formula  space group  system  theory  remark  peak relaxation-time-normalized power factor at room temperature [×10¹⁰ W/(m K² s)]  peak relaxation-time-normalized power factor at 600 K [×10¹⁰ W/(m K² s)]  peak relaxation-time-normalized power factor at 900 K [×10¹⁰ W/(m K² s)]
La2HfO5  Pnma  holes  r2SCAN + SOC  -  12  13  12
hexagonal ordered W0.75Mo0.25S2  P-6m2  electron carriers  r2SCAN + SOC  The undoped crystal's own electrons and holes change the coefficient by 10 μV/K or more up to 10¹⁸ per cm³ at 900 K, and the second set's often at heavier doping and lower temperature too. Those values hang on the gap, and on giving electrons and holes the same relaxation time. r2SCAN usually makes a gap too narrow  11  30  51